Computed values

HSE06 predicts that InSi2N3 [Cmc21] has a calculated minimum direct band gap of 2.17 eV and a calculated band-gap energy (incl. SOC) of 1.87 eV.
the study of adsorption in HSE06 (starting from r2SCAN's structures) predicts that the (100) surface of CoGa5O9 [C2/m] has an adsorption energy E_ads of H2O calculated with the HSE06 hybrid functional of -0.95 eV, an adsorption energy E_ads of NH3 calculated with the HSE06 hybrid functional of -1.42 eV and an E_ads(H2O) − E_ads(NH3) (HSE06) of 0.48 eV.